crystal	space group	system	theory	remark	result
amorphous InZnO_x (In/Zn = 5/1)	-	O atom (bonded to 3 In; 2.57 Å from the defect) at interstitial H (charge -1; as H on metal; nearest metals In at 1.9 Å, In at 1.9 Å, In at 2.3 Å, In at 3.0 Å and Zn at 3.6 Å)	DFT-r2SCAN	not checked against measurements; a learned potential made the glass; usually not the lowest form at this charge; without the cell's charged background, about 0.2 eV higher per unit of positive charge; with the core hole its sign may differ	O 1s binding energy shift without final-state effects, relative to the O average in the defect-free film -0.62 eV; ΔEB(O 1s, initial state) with respect to the same site in the defect-free cell -0.01 eV
monoclinic β-Ga2O3 (C2/m) with 1.67% of the Ga atoms replaced by Ti (6.3×10²⁰ cm⁻³)	-	periodic array of neutral dopants, site beside 6 O, at the undoped r2SCAN lattice, no spin-orbit coupling	LAK on r2SCAN geometries	not checked against measurements; dopant states pin the Fermi level, so the carrier count is an estimate	energy shift of the top of the valence band on doping, with the cores of the host atoms lined up -0.009 eV; unfolded weight at the valence band edge Ev 100 %; percentage contribution of titanium to the valence band maximum (VBM) 0.0 %; VBM spin splitting (minority − majority) -0.001 eV; host-core-aligned shift of the conduction band minimum (CBM) with doping 0.047 eV; unfolded weight at the conduction band edge Ec 95 %
bare hexagonal La2O3(0001)	-	ordered monolayer of the carboxylic acid C19H38O2 (R-COOH → RCOO* + H*, R = octadecyl, H* on a surface anion)	BEEF-vdW on rev-vdW-DF2 geometries	not checked against measurements; a small difference, which magnifies errors; at one density or more, includes a rearrangement of the surface	incremental reaction energy per added molecule (2.99 → 3.74 nm⁻², negative if exothermic) -2.5 eV; incremental reaction energy per added molecule (3.74 → 4.99 nm⁻², negative if exothermic) 2.2 eV
MoSi2	I4/mmm	Sb atom occupying a Mo lattice site (SbMo), rich limits set by the pure elements or spontaneous vacancies, ignoring other compounds	DFT-r2SCAN	not checked against measurements; may not be converged with the cell's size	solution energy of Sb under Mo-rich conditions, relative to bulk Sb 7.68 eV; solution energy of Sb under Si-rich conditions, relative to bulk Sb 6.27 eV
TiN(111), with a full layer of NH in the places of the next N	-	F atom (bonded to Ti of the surface; one of 2 alike) of reacted ClF3 (split into ClF2 (on Ti) and F (on Ti)), coverage 1.08 per nm²	RPBE ΔSCF on r2SCAN+rVV10 geometries	its lab check passed, but had no case like this; an idealized termination; other products may be lower	F 1s binding energy (referenced to the Fermi level, calibrated to one measured line) 684.05 eV
NH2/NH-terminated a-Si3N4 (4.3 NH2 nm⁻², 4.3 NH nm⁻²)	-	etch step (*N)2Si(OH)2 + H2O(g) + H2O(g) → (*N)Si(OH)3 + *NH + H2O(g) (H2O breaking the Si-N back bond, with a second H2O as the proton's relay; once the site has reacted with 1 H2O), at the Si that starts bonded to O at 1.65, O at 1.66, N at 1.74 and N at 1.74 Å, whose 1.74 Å bond breaks, 1.16 nm² cell	HSE06-D3(BJ)//r2SCAN+rVV10	not checked against measurements; one patch of a glass that a learned potential made; one site of one small amorphous model; the surface is metastable, as it has a lower form	total adsorption energy of the two co-adsorbed reactants (negative for exothermic adsorption) -1.14 eV; reaction energy ΔE at the most favourable site found (isolated reactants to isolated products) -1.37 eV
TiSi	Pnma	Ni migration by the vacancy mechanism, on Ti's site, paired with a vacancy of Ti, axes b < c < a, rich limits set by the pure elements or spontaneous vacancies, ignoring other compounds	DFT-r2SCAN	this method missed its lab check; diffusion in real samples may be far faster	activation energy of diffusion with equilibrium vacancies, Ti-rich 6.26 eV; activation energy of diffusion with equilibrium vacancies, Si-rich 4.65 eV
V_O near the Al2SiO5/GaN(0001) interface	-	2.4 Å into the amorphous Al2SiO5 from interface 1, the Ga face, (0001), of GaN against Al2SiO5, total charge +1, reaction: among the atoms of Si-H-Si, a step that breaks O-Al, O-Si, O-Al and Si-H and forms O-H, Al-O and Si-Si	DFT-r2SCAN	one path at one site in one model; a more direct path may be much lower; the products have a lower arrangement; not checked against measurements	reverse barrier 1.79 eV
CO2 adsorbed on bare rutile SnO2(110)	-	coverage 0.78 per nm², intact	HSE06-D3//r2SCAN+rVV10	depends on the slab's thickness	adsorption energy (negative if bound) -0.80 eV
amorphous Ga-Zn oxide (Ga:Zn = 1:1)	-	O atom (bonded to 2 Ga and 1 Zn; 2.58 Å from the defect) at an O vacancy holding two H (charge 0; as two H on metals; the missing O was bonded to 2 Ga and 1 Zn; nearest metals Ga at 1.7 Å, Ga at 2.0 Å, Zn at 2.4 Å, Zn at 3.0 Å and Zn at 3.3 Å)	DFT-r2SCAN	such values missed their lab check; a learned potential made the glass	¹⁷O NMR quadrupolar coupling parameter C_Q 4.41 MHz; quadrupole asymmetry parameter η 0.55
parallel bilayer of H-WTe2 on SnS2 midway between AbC AbA and AbC BcB stacking	-	sites lettered from the bottom, anions in capitals, strained to a common lattice	rev-vdW-DF2	not checked against measurements; rough, as the gap is nearly or fully closed	electrostatic potential offset between vacuum plateaus (top minus bottom) 386.4 mV
single silicon vacancy near the boundary between SiO2 and (001) Si0.75Ge0.25 epitaxially strained to Si	-	7.8 Å into the Si0.75Ge0.25 from interface 1, at a site bonded to 1 Ge + 3 Si	DFT-HSE06	one site in one model; this method missed its lab check	thermodynamic charge transition level ε(0/-1) referenced to the Si0.75Ge0.25 valence band maximum 0.45 eV; CTL (0/-1) depth below the Si0.75Ge0.25 CBM 0.47 eV; Fermi level above the amorphous SiO2 VBM at which charge states 0 and -1 have equal formation energy 4.16 eV; (0/-1) charge transition level below the CBM of amorphous SiO2 3.31 eV; thermodynamic charge transition level ε(-1/-2) referenced to the Si0.75Ge0.25 valence band maximum 0.71 eV; CTL (-1/-2) depth below the Si0.75Ge0.25 CBM 0.20 eV
interstitial H in a non-crystalline In-Ga-Sn mixed oxide (In:Ga:Sn = 1:1:1 by moles of metal)	-	charge +1, as a hydroxyl whose O is bonded to Ga at 1.91 Å, In at 2.16 Å, with the next O 1.75 Å from H	DFT-r2SCAN	a learned potential made the glass; this method's wavenumbers just missed their lab check	harmonic O-H stretching frequency 3343 cm⁻¹; d_O-H 0.983 angstrom; Bader net charge on hydrogen 0.61 e
Re interstitial in a-Hf41Si11N48	-	relaxed from the largest voids, mean over sites	RPBE on r2SCAN geometries	the same calculation in r2SCAN missed its lab check; a learned potential made the glass; single hops understate the barrier to diffusion	lowest single-hop migration barrier 1.45 eV; E_sol at the TS of the minimum-barrier hop (vs. bulk Re) 2.77 eV
diffusion of copper along a Σ7 (321)[-111] symmetrical tilt grain boundary in face-centered cubic rhodium	-	-	DFT-r2SCAN	this method missed its lab check; may depend on the cell's width	activation energy in the easiest direction minus the bulk value -1.54 eV; ΔQ + E_seg for the direction of lowest activation energy, with ΔQ = Qgb − Q_bulk -1.73 eV
bare Ge(100), with buckled dimers (p(2×2))	-	O atom (bonded to O, and to Ge of the surface; one of 2 alike) of intact adsorbed O2, coverage 0.78 per nm²	r2SCAN+rVV10	at best metastable, as a reacted form is lower	O-O bond distance 1.47 angstrom; O–Ge bond length to the surface 1.87 angstrom; height h above the top non-H atom of the adsorbate-free slab 1.2 angstrom